Computed values

At the r²SCAN level, the (110) surface plane of tetragonal Zn3Au4Ni [P4/mmm] (6.6 Å thick film) shows a WF of 4.82 eV.
According to r²SCAN, a film, in (001) orientation, of NiCo2 (thickness ≈ 10 Å, indexed as {100} in the underlying cubic cell, Rh substituted for the outermost Co) has a WF of 4.85 eV.
According to HSEsol, the (110) surface plane of tetragonal Zr4CN3 [P4/mmm] (9.2 Å thick film) has a WF of 2.31 eV.
At the HISS level, the (110) surface plane of monoclinic Bi2GaIn6 [C2/m] (9.3 Å thick film) shows a WF of 4.02 eV.